Ti substituting for Al at the Σ5 (310)[001] symmetric tilt grain boundary in CsCl-type IrAl, one solute atom per 0.85 nm²
functional: r2SCAN
remark: not checked against measurements
Rice-Wang ΔW_sep per solute, no solute migration to a better surface site after cleavage (< 0 embrittling): 0.62 eV
segregation-induced change in ideal work of fracture per unit area, solute staying at its as-cleaved site: 0.12 J m⁻²
ΔE_seg,surf vs substitutional site in bulk IrAl, as-cleaved solute position, negative if bound: 0.02 eV

Si at the Σ5 (001) twist GB in fcc Ir, areal solute density 1/0.74 nm⁻²
functional: PBEsol
remark: only its sign in r2SCAN was checked against measurements
Rice-Wang ΔW_sep per solute, no solute migration to a better surface site after cleavage (< 0 embrittling): -0.27 eV

substitutional Mg on the Al site at the Σ3 (112)[1-10] symmetric tilt grain boundary of CsCl-type NiAl, areal solute density 1/0.80 nm⁻²
functional: PBEsol
remark: not checked against measurements
free-surface minus interface segregation energy per solute atom (Rice-Wang, negative = embrittling), with the most stable site on either fracture surface: -0.71 eV

H impurity at the hcp-Ru Σ13(31-40)[0001] STGB, areal solute density 1/0.83 nm⁻²
functional: r2SCAN
remark: only its sign was checked against measurements; the host has moments that may be an artifact
free-surface minus interface segregation energy per solute atom (Rice-Wang, negative = embrittling), with the most stable site on either fracture surface: -0.74 eV
work of separation with solute minus that without, per area (solute at the most stable site of either fracture surface): -0.14 J m⁻²

boron substituted for silicon at the Σ11 (113)[1-10] symmetrical tilt grain boundary in fluorite-structured NiSi2, areal solute density 1/0.72 nm⁻²
functional: PBEsol
remark: not checked against measurements
free-surface minus interface segregation energy per solute atom (Rice-Wang, negative = embrittling), with the most stable site on either fracture surface: 0.59 eV

Sc at the Σ3 (112)[1-10] symmetric tilt grain boundary in bcc Mo, one solute atom per 0.73 nm²
functional: r2SCAN
remark: only its sign was checked against measurements
free-surface minus interface segregation energy per solute atom (Rice-Wang, negative = embrittling), with the most stable site on either fracture surface: -1.19 eV
work of separation with solute minus that without, per area (solute at the most stable site of either fracture surface): -0.26 J m⁻²

W substituting for Cu at the (101)[010] symmetric tilt grain boundary in θ-CuAl2, one solute atom per 0.92 nm²
functional: r2SCAN
remark: not checked against measurements; a lower structure of the clean boundary exists
free-surface minus interface segregation energy per solute atom (Rice-Wang, negative = embrittling), with the most stable site on either fracture surface: 0.04 eV
work of separation with solute minus that without, per area (solute at the most stable site of either fracture surface): 0.01 J m⁻²
energy to transfer the solute from a substitutional site in bulk CuAl2 to its most stable site on either fracture surface: -0.09 eV

Ru at the Cu Σ11 (332) symmetric tilt GB with [1-10] tilt axis (fcc), areal solute density 1/1.20 nm⁻²
functional: r2SCAN
remark: only its sign was checked against measurements
free-surface minus interface segregation energy per solute atom (Rice-Wang, negative = embrittling), with the most stable site on either fracture surface: 0.10 eV
work of separation with solute minus that without, per area (solute at the most stable site of either fracture surface): 0.01 J m⁻²

Zn on the Si site at the (112)[1-10] symmetric tilt grain boundary in C11b MoSi2, areal solute density 1/0.82 nm⁻²
functional: PBEsol
remark: not checked against measurements
free-surface minus interface segregation energy per solute atom (Rice-Wang, negative = embrittling), with the most stable site on either fracture surface: -0.27 eV

P substituting for Cu at the coincidence interface of Al-terminated θ-CuAl2(001) with two sheets of graphene, one solute in every 1.08 nm², 3:20 surface cells coincident, 15° twist, graphene lattice strained by 3.5% and -0.4%
functional: rev-vdW-DF2
remark: the same calculation in r2SCAN missed its lab check; an idealized interface, with no sites tried inside the graphene
Rice-Wang embrittlement energy per solute atom, signed negative for embrittlers and positive for cohesion enhancers, solute ending up on the CuAl2 fracture surface: -0.28 eV

interstitial C at the coincidence interface of CoAl(110) with Si-terminated 3C-SiC(111), one solute atom per 0.90 nm², matched at 8:11 surface cells, rotated by 12.4°, SiC strained by 3.1% and -3.3%
functional: RPBE
remark: the same calculation in r2SCAN missed its lab check; an idealized interface, with no sites tried inside the SiC; the host has moments that may be an artifact; the interface was relaxed in a higher electronic state; its electronic state is unsure; includes a transfer of charge that parted faces wouldn't have
Rice-Wang embrittlement energy per solute atom, signed negative for embrittlers and positive for cohesion enhancers, solute ending up on the SiC fracture surface: -0.54 eV

O impurity at the Σ5 (210)[001] symmetric tilt grain boundary in face-centered cubic Rh, areal solute density 1/0.81 nm⁻²
functional: PBEsol
remark: only its sign in r2SCAN was checked against measurements
free-surface minus interface segregation energy per solute atom (Rice-Wang, negative = embrittling), with the most stable site on either fracture surface: -2.10 eV

Sb on the Si site at the (114)[1-10] symmetric tilt grain boundary in C11b WSi2, areal solute density 1/0.82 nm⁻²
functional: RPBE
remark: not checked against measurements; the fracture surfaces are metastable
free-surface minus interface segregation energy per solute atom (Rice-Wang, negative = embrittling), with the most stable site on either fracture surface: -2.43 eV

interfacial N in the Cu(111)/Si3N4(0001) coincidence interface (beta polymorph of Si3N4), 1 solute per 0.50 nm², 9:1 surface unit cell match, twist angle 0°, Si3N4 strain -0.3% and -0.3%
functional: PBEsol
remark: the same calculation in r2SCAN missed its lab check; an idealized interface, with no sites tried inside the Si3N4; the conductor would break within itself first; the fracture surfaces are metastable; includes a transfer of charge that parted faces wouldn't have
Rice-Wang embrittlement energy per solute atom, signed negative for embrittlers and positive for cohesion enhancers, solute ending up on the Si3N4 fracture surface: 0.40 eV

interfacial S in the Rh(111)/Si3N4(0001) coincidence interface (beta polymorph of Si3N4), 1 solute per 1.56 nm², 25:3 surface unit cell match, twist angle 30°, Si3N4 strain 2% and 2%
functional: PBEsol
remark: the same calculation in r2SCAN missed its lab check; an idealized interface, with no sites tried inside the Si3N4; includes a transfer of charge that parted faces wouldn't have
Rice-Wang embrittlement energy per solute atom, signed negative for embrittlers and positive for cohesion enhancers, solute ending up on the Si3N4 fracture surface: 0.74 eV

S substituting for Cu at the coincidence interface of Al-terminated θ-CuAl2(001) with Ti(0001), A = 1.08 nm² per solute, coincidence lattice of 3:15 surface meshes, azimuthal rotation 15°, Ti strained by 0.1% and -3.6%
functional: PBEsol
remark: the same calculation in r2SCAN missed its lab check; an idealized interface, with no sites tried inside the Ti; the partner has distorted; the interface was relaxed in a higher electronic state; the conductor would break within itself first
Rice-Wang change in work of separation per solute atom, solute on the Ti fracture surface (negative if embrittling): -1.37 eV